Formula & Space group & System & Functional & Result \\
\hline
NbTi3Si2Ge2 & Pmmm & at 5 GPa & PBEsol & cell parameter a 3.569 angstrom; unit cell dimension b 4.394 angstrom; c lattice constant 7.481 angstrom; theoretical density 6.198 g/cc; average distance from each atom to its closest neighbor 2.575 angstrom; d_min(Ti–first shell) 2.551 angstrom \\
Ca2IrCrO6 & P-1 & - & PBE+U & cell parameter a 5.393 angstrom; unit cell dimension b 5.582 angstrom; c lattice constant 7.697 angstrom \\